DFT results

Formula & Symmetry & Functional & Result \\
\hline
orthorhombic CsAgNpS3 & Cmcm & r2SCAN+rVV10 & nearest-neighbour Ag–S distance 2.47 Å; nearest-neighbour Np–S distance 2.74 Å; nearest-neighbour Cs–S distance 3.49 Å \\
trigonal MgBe2As2 & P-3m1 & r2SCAN meta-GGA & nearest-neighbour Be–As distance 2.30 Å; nearest-neighbour Mg–As distance 2.76 Å \\
cubic PdHfF6 & Fm-3m & r2SCAN meta-GGA & nearest-neighbour Hf–F distance 2.00 Å; nearest-neighbour Pd–F distance 2.16 Å \\
MnRuO4 & I41md & r2SCAN+U & nearest-neighbour Mn–O distance 1.90 Å; nearest-neighbour Ru–O distance 1.94 Å \\
monoclinic Na2MnGeO4 & Pc & r2SCAN+U & nearest-neighbour Ge–O distance 1.76 Å; nearest-neighbour Mn–O distance 2.03 Å; nearest-neighbour Na–O distance 2.25 Å \\
argyrodite Li6O(PO4)Br & - & r2SCAN meta-GGA & nearest-neighbour P–O distance 1.55 Å; nearest-neighbour Li–O distance 1.93 Å; nearest-neighbour Li–Br distance 2.93 Å \\
monazite-type lanthanum vanadate & - & r2SCAN meta-GGA & nearest-neighbour V–O distance 1.69 Å; nearest-neighbour La–O distance 2.50 Å \\
trigonal Sr3Sc2TeO9 & P-3m1 & r2SCAN meta-GGA & nearest-neighbour Te–O distance 1.91 Å; nearest-neighbour Sc–O distance 2.00 Å; nearest-neighbour Sr–O distance 2.73 Å \\
Zn3In2Te6 & R3 & r2SCAN+rVV10 & nearest-neighbour Zn–Te distance 2.58 Å; nearest-neighbour In–Te distance 2.79 Å \\
triclinic CsSnSe2S & P-1 & r2SCAN+rVV10 & NN Se–Se separation 2.40 Å; nearest-neighbour Sn–S distance 2.43 Å; nearest-neighbour Sn–Se distance 2.54 Å; nearest-neighbour Cs–S distance 3.53 Å \\
orthorhombic neptunium tribromide & Cmcm & r2SCAN+rVV10 & nearest-neighbour Np–Br distance 2.91 Å \\
monoclinic NiBi2 & C2/m & r2SCAN+rVV10 & NN Ni–Ni separation 2.61 Å; nearest-neighbour Ni–Bi distance 2.71 Å \\
orthorhombic NaCrF6 & Pnma & r2SCAN+U & nearest-neighbour Cr–F distance 1.71 Å; nearest-neighbour Na–F distance 2.30 Å \\
rhombohedral potassium beryllium fluoroborate & R32 & r2SCAN meta-GGA & nearest-neighbour B–O distance 1.37 Å; nearest-neighbour Be–F distance 1.52 Å; nearest-neighbour K–F distance 2.74 Å \\